DFT results

pristine TiN(100), C atom (in C3H7Cl2Si; bonded to 2 H and 2 C) of reacted Si(nPr)Cl3 (split into C3H7Cl2Si (on Ti) and Cl (on Ti)), adsorbate coverage of 0.86 per nm²; r²SCAN on r²SCAN+rVV10 geometries (remark: other products may be lower); ground-state Bader charge of C: 0.00 e